Relaxed structures from a DFT study of the aqueous cleavage of the Si-O bond of Si(OH)2F-OSi(OH)3 (a cluster model of SiO2) by F⁻; no further explicit waters

They can include metastable forms and fragments. Learned potentials proposed many of the starting structures.

The reactants' complex (2 F, 5 H, 6 O and 2 Si atoms, charge -1, singlet), relaxed in B3LYP-D4 in a continuum of water:
15
pbc="F F F"
O -1.383 2.144 -1.237
Si -0.805 0.637 -0.964
O -2.099 -0.368 -0.944
O 0.306 0.277 -2.082
O -0.179 0.53 0.54
Si 0.663 -0.297 1.648
O 1.651 -1.393 1.03
O -0.298 -1.034 2.738
F 1.505 0.828 2.446
F 2.042 -1.377 -1.386
H -0.752 2.846 -1.457
H -2.61 -0.479 -1.759
H 1.025 -0.409 -1.848
H 1.847 -1.404 0.009
H -0.913 -0.502 3.266

The products' complex (2 F, 5 H, 6 O and 2 Si atoms, charge -1, singlet), relaxed in B3LYP-D4 in a continuum of water:
15
pbc="F F F"
O 1.411 -2.332 0.493
Si 0.926 -1.282 -0.671
O -0.721 -1.105 -0.625
O 1.427 -2.053 -2.025
O 1.547 0.199 -0.58
Si -0.995 2.146 1.069
O 0.544 1.885 1
O -1.968 1.173 0.191
F -1.429 3.647 0.627
F -1.568 2.113 2.591
H 1.211 -2.117 1.416
H -1.273 -1.899 -0.555
H 1.32 -1.601 -2.875
H 1.137 0.899 0.069
H -1.568 0.327 -0.125

An intermediate (2 F, 5 H, 6 O and 2 Si atoms, charge -1, singlet), relaxed in B3LYP-D4 in a continuum of water:
15
pbc="F F F"
O -0.014 -0.79 -2.794
Si 0.605 -0.84 -1.278
O 1.153 -2.383 -1.22
O 1.83 0.24 -1.105
O -0.516 -0.555 -0.15
Si -0.961 0.445 1.11
O -0.618 -0.043 2.673
O -1.695 1.904 0.744
F 0.626 1.264 1.051
F -2.483 -0.287 1.22
H -0.408 0.04 -3.101
H 1.604 -2.678 -0.415
H 1.683 0.818 -0.327
H 0.256 0.241 2.975
H -1.063 2.626 0.618
